crystal, system, functional, remark, minimum adsorbate–surface C–Ir distance [Å], intramolecular C–H bond length of the adsorbed species [Å], adsorbate C–C bond length [Å], intramolecular C–O bond length of the adsorbed species [Å], intramolecular O–H bond length of the adsorbed species [Å]
CH3CHOH on Ir(111) at an initial Cp coverage of 1.9 nm⁻², surface cell area 1.61 nm², rev-vdW-DF2, the layer has a lower arrangement that the search missed, 2.10, 1.10, 1.51, 1.49, 0.99